Computed values

## NbMoN [No. 129], V_Mo⁰ center, 24-atom supercell, elemental reference states
DFT-r2SCAN results
defect formation energy: 3.4 eV

## LaY2AlC [P4/mmm], neutral La vacancy, 40-atom cell, from the pure elements
PET-OMat-S (machine-learned potential) results
defect formation energy: 2.9 eV

## In2Ga6As3Sb5 [Fmm2], neutral Ga-on-In antisite, 32-atom cell, from the pure elements
DFT (LDA) results
remark: doubtful: it includes the strain energy of another functional's geometry
defect formation energy: 0.0 eV

## YbRu2P2 [No. 139], Ru_Yb⁰ center, 25-atom supercell, elemental reference states
MS-B86bl results
remark: doubtful: it includes the strain energy of another functional's geometry
defect formation energy: 4.2 eV

## MgMnBi2S4Cl2 [C2/m], neutral S vacancy (4-fold site), 30-atom cell, from the pure elements
DFT-HSE06 results
remark: not the ground state
defect formation energy: 2.1 eV

## BaAg2AlSe4 [No. 23], Ag_Al⁰ center, 32-atom supercell, elemental reference states
DFT-PBEsol results
defect formation energy: 3.4 eV

## Sr2Rh4NiSb3 [No. 115], Sr_Rh⁰ center (site 3 of 3), 30-atom supercell, elemental reference states
PET-OMat-S (machine-learned potential) results
defect formation energy: 1.8 eV

## Pb7STe6 [P-1], neutral Pb-on-Te antisite (site 2 of 3), 28-atom cell, from the pure elements
MACE-MPA-0 (machine-learned potential) results
defect formation energy: 1.8 eV

## SrPO3F (strontium monofluorophosphate) [No. 14], O_i⁰ center, 24-atom supercell, elemental reference states
DFT-PBEsol results
defect formation energy: 2.1 eV

## Cd4STe3 [No. 160], V_Te⁰ center (site 1 of 3), 32-atom supercell, elemental reference states
DFT-r2SCAN results
defect formation energy: 3.0 eV

## IrCoNi2Al4 [I4mm], neutral Ni vacancy (14-fold site), 32-atom cell, from the pure elements
mBEEF results
remark: doubtful: it includes the strain energy of another functional's geometry
defect formation energy: 0.7 eV

## Ca2ZnGa3Al4 [P-4m2], neutral Al-on-Ga antisite (4-fold site), 30-atom cell, from the pure elements
r2SCAN+D4 results
defect formation energy: 0.3 eV